Within r2SCAN with HSE06 band edges, a Re_Al center in α-alumina (remark: spin-orbit coupling matters here, and is left out; less sure for a partly filled d or f shell; the host's gap may be too narrow) is found to have a transition level above valence band (-1/-2) of 7.19 eV and a transition level below conduction band (-1/-2) of 0.92 eV.